formula & symmetry & system & theory & remark & result & measured \\
\hline
ordered Ge$_{0.25}$Si$_{0.75}$O$_{2}$ & C2 & - & HSE06@PBE & - & calculated largest E$_{g}$ near the Fermi energy 6.831 eV; calculated energy separation between the highest filled and lowest empty states 6.831 eV & - \\
ordered In$_{0.75}$Al$_{0.25}$N & Pm & - & PET-OMAD-S (machine-learned potential) & - & Debye temperature (elastic) 435.7 K & - \\
MnSn$_{2}$ & I4/mcm & (101) surface, slab thickness = 6.2 Å & PBE & - & DOS within ~0.2 eV of E$_{F}$ 0.682 states/eV per atom; spin polarization near the Fermi level -23.96 %; maximum atom-resolved spin moment 3.430 Bohr magnetons & - \\
SiSeS & Pban & Br-for-Se substitution, 1 in every 16 substituted & HSEsol & - & calculated energy separation between the highest filled and lowest empty states 1.578 eV; net magnetic moment of the simulation cell (spin only) 1 Bohr magnetons; maximum atom-resolved spin moment 0.245 Bohr magnetons & - \\
B2 FeRh & Pm-3m & (110) surface, 10.5 Å film & RPBE & - & work function 4.46 eV & - \\
Sr3LaSi8 & R32 & As substituting for Si (site 1 of 2), 1 in 16 & PBE & - & DOS within ~0.4 eV of E$_{F}$ 0.349 states/eV per atom & - \\
NbWS$_{4}$ & P-6m2 & Sb-for-S substitution (next to 3 W), 1 in every 16 substituted & PBE+D3(BJ) & - & DOS within ~0.4 eV of E$_{F}$ 0.489 states/eV per atom & - \\
PbSb2O6-type CaSb$_{2}$O$_{6}$ & P-31m & N-for-O substitution, 2.08% N-doped & r²SCAN & - & calculated largest E$_{g}$ near the Fermi energy 2.291 eV; calculated energy separation between the highest filled and lowest empty states 2.291 eV & undoped CaSb2O6 (layered structure, P-31m): band gap 3.6 eV \\
LaIn$_{2}$N$_{3}$ & P-3m1 & neutral In-on-La antisite, 24-atom supercell, referenced to the pure elements & PBEsol & - & defect formation energy 3.02 eV & - \\
CoNi$_{3}$Si$_{8}$ & Cmmm & Fe-for-Ni substitution (site 1 of 2), 1 in every 6 substituted & r²SCAN & - & DOS within ~0.4 eV of E$_{F}$ 0.179 states/eV per atom & - \\
YSi$_{2}$TaO$_{8}$ & I-4m2 & - & PBE & - & harmonic mean of the directional hole effective masses 2.529 m_0 & - \\
LuNi$_{2}$B$_{2}$C & I4/mmm & (100) surface, slab thickness = 3.5 Å & PBE & - & specific surface energy 2.12 J m-2 & - \\
TiGeSi & C2/c & (001) surface, slab thickness = 10.8 Å & revPBE & - & work function 3.59 eV & - \\
VSe & P6$_{3}$/mmc & (10-10) surface, slab thickness = 15.8 Å & PBE & - & DOS within ~0.2 eV of E$_{F}$ 0.983 states/eV per atom; spin polarization near the Fermi level 52.64 %; maximum atom-resolved spin moment 1.845 Bohr magnetons & - \\
SnHfO$_{4}$ & Cmmm & neutral vacant Sn site, 24-atom supercell, referenced to the pure elements & SevenNet-0 (machine-learned potential) & - & defect formation energy 10.90 eV & - \\
ordered Hf$_{0.5}$Zr$_{0.5}$O$_{2}$ & I-4m2 & (100) surface, slab thickness = 6.0 Å & PBEsol & - & specific surface energy 1.04 J m-2 & - \\
ordered In$_{0.75}$Ga$_{0.25}$Se$_{0.5}$S$_{0.5}$ & P3m1 & neutral vacant In site (next to 1 In and 3 Se), 32-atom supercell, referenced to the pure elements & SevenNet-0+D3(BJ) (machine-learned potential) & - & defect formation energy 1.99 eV & - \\
PbSnBr$_{2}$I$_{2}$ & R3m & neutral vacant I site (next to 3 Sn), 24-atom supercell, referenced to the pure elements & PBE+D3(BJ) & - & defect formation energy 2.73 eV & - \\
rutile SnO$_{2}$ & - & (100) surface, slab thickness = 12.0 Å & HSE06@PBE & - & electron affinity (EA) 6.55 eV & SnO2 (P42/mnm): electron affinity 4.8 eV \\
As & - & substitutional Te impurity in a sheet, 1 in every 32 substituted & MS2 & doubtful & electron affinity (EA) 4.03 eV & - \\
BaH$_{2}$ & Fm-3m & Sr-for-Ba substitution, 1 in every 16 substituted & rSCAN & doubtful: it includes the strain energy of another functional's geometry & substitution energy -0.07 eV & - \\
BiSbSTe$_{2}$ & C2/m & (010) surface, slab thickness = 4.2 Å & PET-OMAD-S+D3(BJ) (machine-learned potential) & - & specific surface energy 0.49 J m-2 & - \\
MoSTe & P-3m1 & - & PBE+D3(BJ) & doubtful: the gap is so narrow that the bands may be crossed or inverted & calculated energy gap 0.03 eV & - \\
BiSbSeTe$_{2}$ & - & Zn-for-Bi substitution in a sheet, 1 in every 4 substituted & HSE06 & doubtful & net magnetic moment of the simulation cell (spin only) 0.500 Bohr magnetons; maximum atom-resolved spin moment 0.059 Bohr magnetons & - \\
ordered Sb$_{2}$Se$_{0.5}$Te$_{2.5}$ & C2/m & two-dimensional structure, 1L & rev-vdW-DF2 & - & ionization potential (IP) 5.14 eV & - \\
AuSn & - & (10-10) slab, thickness of about 12 Å, with substitution of the outermost Sn by Cd & PBE & - & mean nearest-neighbour distance 2.823 angstrom; thickness d from the bottommost to the topmost atom 9.339 angstrom; distance from a substituted site to the nearest host atom in the film 2.795 angstrom & - \\
TiTaCN & R3m & (11-20) surface, 9.2 Å film & BLYP & - & work function 3.01 eV & - \\
ordered Ga$_{0.25}$Al$_{0.75}$P$_{0.75}$As$_{0.25}$ & Pmm2 & Hg-for-Ga substitution, 1 in every 4 substituted & PBEsol & doubtful: it includes the strain energy of another functional's geometry & substitution energy 1.83 eV & - \\
CoZrP$_{2}$ & P4/nmm & (100) surface, slab thickness = 5.4 Å & PBE & - & DOS within ~0.2 eV of E$_{F}$ 0.776 states/eV per atom & - \\
ordered TiTa$_{0.5}$Nb$_{0.5}$Co$_{6}$ & I4/mmm & - & PBEsol & - & theoretical density 9.955 g cm⁻³; mean nearest-neighbour distance 2.496 angstrom; lattice parameter a 5.031 angstrom; lattice parameter c 14.19 angstrom; mean interatomic distance between tantalum and its 12 nearest neighbouring atoms 2.528 angstrom; mean interatomic distance between niobium and its 12 nearest neighbouring atoms 2.527 angstrom & - \\
Si$_{5}$C$_{3}$Ge$_{2}$ & Cm & B-for-C substitution (site 2 of 3), 16.7% B-doped & GFN1-xTB (tight binding) & - & DOS within ~0.4 eV of E$_{F}$ 0.109 states/eV per atom & - \\
CoCu & R-3m & (11-20) surface, slab thickness = 4.9 Å & PBEsol & - & net spin moment 0.85 μB per atom & - \\